Computed values

* hafnium tin selenide (HfSnSe₄) (C2/m, #12): PBE+D3(BJ) density of states within about 0.2 eV of the Fermi energy 0.229 states/eV per atom
* lanthanum bismuth aluminum oxide (LaBiAl₂O₆) (R32, #155), point defect Mg(Bi), 1 in 4: PBEsol a-axis length 5.328 Å, unit-cell parameter c 12.99 Å, doped-site bond distance d_avg, averaged over the 3 nearest neighbours 2.157 Å, lattice volume change on a per-atom basis -1.104 %